According to r2SCAN meta-GGA, the (021) surface of ZrGaGe2 [Cmcm] has an electron work function of 4.30 eV.
At the r2SCAN meta-GGA level, orthorhombic CuO6Sc3 [#73] shows a compression modulus of 145 GPa.
According to r2SCAN+rVV10, the monoclinic F5K2OSb (111) surface [#8] has a surface energy γ of 0.34 J m⁻².
According to r2SCAN0, rhombohedral magnesium carbodiimide [#166] has a calculated energy band gap of 6.25 eV.
At the r2SCAN meta-GGA level, Se4S [P3221] shows a compression modulus of 13 GPa.
According to r2SCAN meta-GGA, L12 Ir3Sc [#221] has a calculated density of 17.16 g/cm^3, an energy relative to competing phases of 6 meV atom⁻¹, an energy of cohesion of 7.01 eV atom⁻¹ and a density of states at the Fermi energy of 1.07 per eV per atom.
According to r2SCAN meta-GGA, the orthorhombic CuMgZn (011) surface [#74] has a surface energy γ of 1.41 J m⁻².
According to r2SCAN+rVV10, hexagonal yttrium monoarsenide [#194] has an E_form of -1.55 eV atom⁻¹. In experiments on YAs (NaCl structure, Fm-3m), the formation enthalpy is -1.68 eV/atom.
According to r2SCAN+rVV10, rhombohedral N4ThY3 [#166] has a surface energy γ of the lowest-energy face in its most stable termination of 1.27 J m⁻² and a Φ (lowest-energy face, lowest-energy termination) of 2.04 eV.
At the DFT (PBEsol) level, monoclinic Ba2C3Ge2 [#12] shows a modulus of elasticity in shear of 41 GPa and an elastic modulus (E) of 101 GPa.
According to r2SCAN meta-GGA, the orthorhombic CoNaO4Ti (201) surface [#59] (spin-paired calculation) has a surface energy γ of 1.06 J m⁻².
According to r2SCAN meta-GGA, HfZr3O8 [I-42m] has a V/N of 11.2 Å³/atom.